Computed values

r2SCAN predicts that Fe2NiB (I-4) has a largest atomic moment of 2.70 μB, a magnetisation of 1.68 T, a size of the spin polarisation at Fermi level of 53 % and a lead of parallel spins over the best other order of 78 meV per magnetic atom.